Computed values

compound & symmetry & case & method & remark & result & experimental value \\
\hline
tetragonal Ir1 Mg1 Si2 Y4 & #140 & (100) face & r2SCAN & - & surface energy 1.2 J/m² & - \\
LiBiO2 & Fdd2 & - & optB86b-vdW & - & magnetic moment 0.0 μB/atom & - \\
monoclinic Co1 Ga1 O5 Sr2 & #9 & - & HSE06 & - & average altermagnetic splitting ⟨ΔE⟩ from HSE06 0.045 eV & - \\
tetragonal Fe1 Ge4 Mn2 Mo1 Sm2 & #115 & (103) face & r2SCAN & - & surface energy 1.2 J/m² & - \\
orthorhombic B4 Mg1 O7 & #63 & (110) face & r2SCAN+rVV10 & - & surface energy 0.8 J/m² & - \\
Sc3Nb2Fe8Zn2 & I-4 & (100) surface & r2SCAN & - & surface energy 2.1 J/m² & - \\
Sc3CrC2N2 & P63/mmc & double counting: fixed, bands: r2scan, kelvin: 600 & r2SCAN+DMFT at 600 K with a fixed double counting & - & smaller of the magnetic-ion shares of the valence and conduction band edge states in DMFT, taken as 0 when no gap exists or a wide band sets it 0.00 % & - \\
cubic Co6 Sc1 Ti1 & #225 & (100) face & r2SCAN & perhaps lowered by a distortion & surface energy 2.0 J/m² & - \\
monoclinic Al2 O5 Rh1 & #14 & - & r2SCAN & - & formation energy per atom -2.4 eV atom⁻¹ & - \\
NiBF6 & P-1 & - & r2SCAN+U & - & cell volume per atom 11 Å3/atom & - \\
trigonal Ga4 Li3 Pd2 & #164 & - & r2SCAN & - & magnetic moment 0.0 μB/atom & - \\
rhombohedral Hg1 Ni3 O4 & #166 & - & DFT (HSE06) & - & HSE06 generalized Kohn–Sham gap underlying the G₀W₀ calculation 1.16 eV & - \\
BaBiCuF7 & Pna21 & - & r2SCAN & - & cell volume per atom 15 Å3/atom & - \\
tetragonal O4 Tc1 V1 & #109 & - & r2SCAN+U & - & cell volume per atom 10 Å3/atom & - \\
MnFe3O2(PO4)2 & P21/c & - & r2SCAN+U & - & calculated energy gap 1.4 eV & - \\
tetragonal Fe2 Ga1 O4 & #76 & - & r2SCAN+U & - & site magnetic moment (max.) 3.97 Bohr magnetons; net magnetization 0.00 T; lowest energy among non-FM spin configurations, referenced to FM -2 meV per magnetic atom & Fe2 Ga1 O4 (spinel, Fd-3m): saturation moment per atom = 0.667 μB (slowly cooled) \\
SiSeF8 & P-1 & - & r2SCAN+rVV10 & - & cell volume per atom 13 Å3/atom & - \\
orthorhombic Al1 In5 Nb1 & #63 & - & r2SCAN & - & cell volume per atom 23 Å3/atom & - \\
orthorhombic Co9 Cu3 O16 & #21 & - & r2SCAN+U & - & bulk modulus B$_0$ 212 GPa & - \\
rhombohedral Fe15 Nb8 Ru1 & #166 & - & PBEsol & the magnetic order is undecided & magnetic moment 0.0 μB/atom & - \\
orthorhombic F4 Ni1 Pd1 & #31 & - & r2SCAN+U & - & ρ$_{calc}$ 5.36 g/cm^3; energy above the convex hull of competing phases 13 meV atom⁻¹ & - \\
orthorhombic Hf1 Ni2 O5 & #58 & - & HSE06 & - & calculated direct gap E$_g$^dir 4.30 eV; ρ$_{calc}$ 7.99 g/cm^3 & - \\
trigonal Bi6 Mg10 Mn1 Te2 & #156 & - & r2SCAN+rVV10 & - & formation energy per atom -0.4 eV atom⁻¹ & - \\
Mn2CoB4 & Pmmm & - & r2SCAN & - & ρ$_{calc}$ 6.32 g/cm^3; energy above the convex hull of competing phases 60 meV atom⁻¹; cohesive energy per atom 5.44 eV atom⁻¹; total density of states (TDOS) at E$_F$ 0.42 per eV per atom & - \\
tetragonal Al3 Fe2 Ru1 & #123 & double counting: fixed, bands: r2scan, kelvin: 600 & r2SCAN+DMFT at 600 K with a fixed double counting & - & smaller of the magnetic-ion shares of the valence and conduction band edge states in DMFT, taken as 0 when no gap exists or a wide band sets it 0.00 % & - \\
cubic As1 Co1 Mn1 & #216 & - & r2SCANh & - & site magnetic moment (max.) 4.03 Bohr magnetons; net magnetization 0.02 T; lowest energy among non-FM spin configurations, referenced to FM -21 meV per magnetic atom & - \\
monoclinic C3 Ta5 & #12 & - & r2SCAN & - & magnetic moment 0.0 μB/atom & - \\
orthorhombic Co2 Th1 & #65 & - & r2SCAN & - & cell volume per atom 19 Å3/atom & - \\
orthorhombic Fe1 Mo1 Si1 & #62 & double counting: fixed, bands: r2scan, kelvin: 600 & r2SCAN+DMFT at 600 K with a fixed double counting, paramagnetic & - & DMFT gap in the paramagnetic phase 0.0 eV; m*/m$_{band}$ (DMFT) 1.30; largest long-lived local moment along one axis in paramagnetic DMFT 0.20 Bohr magnetons; largest instantaneous local magnetic moment along one axis from DMFT 1.73 Bohr magnetons & - \\
tetragonal Co12 N3 Pt4 & #139 & - & r2SCAN & - & bulk modulus B$_0$ 236 GPa & - \\
Ir2Si3Te3 & R-3 & (10-14) surface & r2SCAN+D4 & - & surface energy 1.2 J/m² & - \\
hexagonal Hf1 Ni3 & #194 & - & r2SCAN & - & magnetic moment 0.0 μB/atom & - \\